Calculated properties

* Nb2PS10 (P21212), (021) surface, ending in P over S, S and 8 S: r²SCAN+rVV10 work function 5.42 eV
* Zr8C2N3 (C2/m), (310) surface, terminated by Zr over a half-occupied layer of Zr and N: r2SCAN meta-GGA work function 3.32 eV
* V8N (P42/mnm), (110) surface, ending in half a plane of V over 2 V: r2SCAN meta-GGA work function 3.69 eV
* CuPd2Mg (Fm-3m), (110) surface, terminated by CuPd2Mg over CuPd2Mg: r2SCAN meta-GGA work function 4.25 eV
* ZnSc3N (Pm-3m), (100) surface, terminated by Sc2N over ScZn: r2SCAN meta-GGA work function 3.31 eV
* NbTi2Si6 (C222), (110) surface, terminated by 2 Si over Si: r2SCAN meta-GGA work function 4.37 eV
* Ti5C4N (R-3m), (10-11) surface, ending in Ti over C, Ti, C, Ti, C, Ti and C: r2SCAN meta-GGA work function 3.51 eV
* SnCdEu (P6_3mc), (10-11) surface, terminated by Cd over Sn: r2SCAN meta-GGA work function 3.42 eV
* Ga2CuY2 (C2/m), (100) surface, terminated by Cu over Y: r2SCAN meta-GGA work function 3.28 eV
* La6SnP4 (Cmcm), (001) surface, ending in La over P: r²SCAN+rVV10 work function 2.61 eV
* Ir6Sr4O19 (I23), (110) surface, terminated by Sr0.5O2 (out of SrO2) over Ir: r2SCAN meta-GGA work function 4.90 eV
* MgPd2PtO6 (Cmmm), (001) surface, ending in Pd2O2 over MgPtO4: r2SCAN meta-GGA work function 4.92 eV
* MoW3 (Immm), (101) surface, terminated by a half-occupied layer of Mo over W: r2SCAN meta-GGA work function 3.83 eV
* NbLi4O4 (I4/m), (001) surface, terminated by NbLi4O4 over NbLi4O4: r2SCAN meta-GGA work function 3.72 eV
* CuNi3 (P-6m2), (0001) surface, terminated by Ni over Ni and Ni: r2SCAN meta-GGA work function 4.92 eV
* 211 MAX phase AlTa2C, (10-11) surface, terminated by Al over Ta: r2SCAN meta-GGA work function 4.14 eV
* Sc2In (P63/mmc), (11-20) surface, ending in Sc2In over Sc2In: r2SCAN meta-GGA work function 3.81 eV
* Ti2Ge (P-62m), (11-21) surface, terminated by 2 Ge over 2 Ti: r2SCAN meta-GGA work function 4.44 eV
* CuNi (P6_3/mmc), (0001) surface, terminated by Cu over Ni: r2SCAN meta-GGA work function 4.98 eV
* Y2Co3Ni (R-3m), (10-11) surface, ending in Co over Y: r2SCAN meta-GGA work function 3.18 eV
* B2 AgMg, (111) surface, terminated by a half-occupied layer of Ag over Mg: r2SCAN meta-GGA work function 3.78 eV
* YMg2Ni9 (R-3m), (10-11) surface, ending in Ni over Mg: r2SCAN meta-GGA work function 3.92 eV
* SrBaAs6 (Cm), (110) surface, terminated by a half-occupied layer of As over As and Sr: r²SCAN+rVV10 work function 4.25 eV
* Al5Ru6W (Cmmm), (021) surface, terminated by a half-occupied layer of Ru over Al, Ru, Al, Ru, Al, Ru and W: r2SCAN meta-GGA work function 4.64 eV